Simulation summary

We ran HSE06 with spin-orbit coupling where it matters, over all directions on MnAlSi (Fdd2) (remark: without spin-orbit coupling) and found that its mean electron mass is 0.46 electron masses.